Q: What does r²SCAN+SOC give for the (001) surface of SrPt2Zn4 (P42/mnm) (10.3 Å film)?
A: The electron work function is 3.78 eV.